Simulation summary

When the B–As complex (B_Si–As_Si) in α-quartz silicon dioxide (charge 0, C1 symmetry, local vibrational mode: the highest of 3, in a phonon gap) is calculated with HSE06 at r²SCAN's lattice (remark: its lab check passed, but had no case like this; the structure may be metastable in r2SCAN), the mode frequency (harmonic) is 962 cm⁻¹.
We ran rev-vdW-DF2 on CH adsorbed on Ru(0001) precovered with 3.9 CO per nm² (1.02 nm² cell) and found that its shortest C-Ru distance (adsorbate C, surface Ru) is 2.00 angstrom and its r(C–H) within the adsorbate is 1.11 angstrom.
We ran PBE0-D3(BJ) on the gas-phase reaction GeCl3(NiPr2) → GeCl3 + NiPr2 and found that its interatomic distance from germanium to the nitrogen atom of the leaving ligand in the reactant is 1.789 angstrom, its total Wiberg-Mayer bond order to the leaving ligand is 0.92, its compliance-based force constant of the bond that breaks is 373 N/m, its net Bader charge on the leaving group in the reactant is -0.42 e and its electronic dissociation energy with fragments kept at their geometries in the reactant is 315 kJ/mol.
When gaseous RuI(CO)3⁻ (anion of: tricarbonyliodoruthenium) is calculated with ωB97M-V//ωB97X-D3(BJ), the spin multiplicity of the ground state is 1.
We ran HSE06 on r²SCAN geometries on a Zn atom (neighbours O at 1.82, 1.87 and 1.99 Å; nearest metal Zn at 2.90 Å; 2.66 Å from the defect) at interstitial H (charge +1; as a hydroxyl; nearest metals Zn at 2.3 Å, In at 2.6 Å, Ga at 2.6 Å, Zn at 2.7 Å and In at 3.0 Å) in amorphous phase of InGaZnO₄ (270 K/ps quench) (remark: such values missed their lab check; a learned potential made the glass) and found that its ⁶⁷Zn C_Q is 53.1 MHz and its electric field gradient asymmetry parameter is 0.74.
We ran DFT-r2SCAN on polar orthorhombic (Pca21) Hf₀.₅Zr₀.₅O₂ with Mg on 3.12% of the cation sites and compensating vacancies on 1.56% of the O sites ((111) film at -1% biaxial strain, one quasi-random Zr16Hf15MgO63 cell, single domain, axis 1 the long one and 3 along the polarization as counted from fluorite) (remark: not checked against measurements) and found that its e33 is -1.36 C/m2, its e31 is -1.47 C/m2, its e32 is -1.58 C/m2, its e15 is -0.24 C/m2 and its e24 is 0.68 C/m2.
We ran RPBE on rescaled r²SCAN geometries on a suspended (100)-oriented film, 0.66 nm in thickness, of cobalt monosilicide (CoSi) [P2₁3] (12 atomic layers, both faces Co/Si-terminated and cut 0.87 Å above the next Co/Si layer, with 5.2 F atoms/nm² adsorbed in an ordered layer on the top face, 300 K, current along the more conductive in-plane <100> axis) (remark: not checked against measurements; functionals differ widely on its moments) and found that its G_ball/W is 2.27 G₀/nm, its Sharvin conductance per unit area is 0.263 ×10¹⁵ S/m², its ballistic conductance per unit area relative to bulk is 3.50, its conductivity ratio σ/σ_bulk assuming equal, constant relaxation times is 3.83 and its percentage of ballistic conductance carried by majority-spin electrons is 90 %.
We ran r²SCAN+rVV10 on a polar o-phase (Pca21) ZrO₂ (110) film with 8 layers of metal ions and vacuum on both sides (polar axis c, with 4 H2O taken up on each face per 37 Å² cell) (remark: not checked against measurements) and found that its energy with respect to the bulk monoclinic (P21/c) phase and isolated H₂O at 0 K is -159.6 meV per cation and its polymorph energy of the bulk from which the slab was cut, measured from the monoclinic (P21/c) bulk is 34.8 meV per cation.